Simulation summary

We ran vdW-DF2 on V_Bi^0 (8-fold site) in SrMnBi2 in C2 (32-atom supercell) and found that its calculated gap between filled and empty levels is 0.000 eV.
When Mo substituting for Gd (site 2 of 2) in Gd2O3 in Ia-3 (1 in 16) is calculated with HSE06, the calculated gap between filled and empty levels is 2.457 eV, the net spin moment of the cell is 108 μB and the largest spin moment on one atom is 6.933 μB.
We ran HSE06 on Fe_Pd in L12 Pd3Sn (1-in-24 replacement) (remark: doubtful: the moment doesn't fit the electron count, so bands are partly filled on this k-mesh) and found that its calculated gap between filled and empty levels is 0.000 eV, its net spin moment of the cell is 3.256 μB and its largest spin moment on one atom is 3.494 μB.
We ran LDA on Cd_i^0 in CdSn2S3 in Imm2 (30-atom supercell) and found that its calculated gap between filled and empty levels is 0.185 eV.